Calculated properties

Compound & Symmetry & Case & Method & Remark & Defect formation enthalpy ΔH$_f$ [eV] \\
\hline
NaMnSi$_2$O$_6$ pyroxene & - & neutral missing Mn atom, relative to the pure elements, supercell of 40 atoms & DFT-HSE06 & - & 8.94 \\
Ni6AuCu2Sn3 & I4/mmm & neutral Ni vacancy (8-fold site), 24-atom cell, from the pure elements & DFT-r2SCAN & - & 0.11 \\
Sr$_2$FeAs$_2$O$_6$ & C2/m & neutral missing Sr atom, relative to the pure elements, supercell of 33 atoms & DFT-r2SCAN & - & 3.61 \\
CaTaGe & P4/nmm & neutral C interstitial, 24-atom cell, from the pure elements & BEEF-vdW & doubtful: it includes the strain energy of another functional's geometry & -0.44 \\
Ge$_4$Si$_{11}$C & Cm & neutral missing Si atom (site 7 of 11), relative to the pure elements, supercell of 32 atoms & DFT (LDA) & doubtful: it includes the strain energy of another functional's geometry & 2.96 \\
ZrTaW14 & Cmmm & neutral W vacancy (site 3 of 6), 32-atom cell, from the pure elements & r2SCAN+SOC & doubtful: it includes the strain energy of another functional's geometry & 3.29 \\
SnGe2Te3 & P3m1 & neutral O interstitial, 24-atom cell, from the pure elements & rVV10 & - & -0.63 \\
Zn7SSe6 & Imm2 & neutral Zn vacancy (site 4 of 4), 28-atom cell, from the pure elements & MACE-MPA-0 (machine-learned potential) & - & 2.79 \\
calcium gallate & Fd$\bar{3}$m & neutral interstitial H atom, relative to the pure elements, supercell of 28 atoms & DFT-PBEsol & doubtful: the cells may differ in a second way, such as a distortion that only some of them made, so their differences needn't come from the stated change & 1.74 \\
V$_6$PtGa & Pm$\bar{3}$ & neutral missing vanadium atom, relative to the pure elements, supercell of 32 atoms & PET-OMAD-S (machine-learned potential) & - & 2.40 \\
CdHg5Se2Te4 & Cm & neutral Se interstitial, 36-atom cell, from the pure elements & DFT-PBEsol & - & 1.16 \\
Mg2Cd5STe6 & Cm & neutral Te vacancy (site 1 of 6), 28-atom cell, from the pure elements & optB88-vdW & doubtful: it includes the strain energy of another functional's geometry & 2.49 \\
Ta2ReS5Se & Cm & neutral vacancy on the Ta sublattice, 36 atoms per supercell, pure elements as reference & MACE-MPA-0 (machine-learned potential) & doubtful: it includes the strain energy of another functional's geometry & 4.97 \\
Pd$_5$AuIn$_4$ & P4/mmm & neutral antisite Pd on the Au sublattice, relative to the pure elements, supercell of 40 atoms & N12 & doubtful: it includes the strain energy of another functional's geometry & 0.00 \\
Ag4GeSb3Te8 & R-3m & neutral Ag vacancy (site 2 of 2), 32-atom cell, from the pure elements & DFT (LDA) & - & 0.05 \\
Ag5SnSe6 & C2/m & neutral Se-on-Ag antisite (site 2 of 3), 36-atom cell, from the pure elements & r2SCAN+rVV10 & - & 0.59 \\